## BGaP2 (R3m)
PET-OMat-S (machine-learned potential) results
minimum optical phonon frequency ω_min at the Γ point (imaginary modes negative): 126.1 cm-1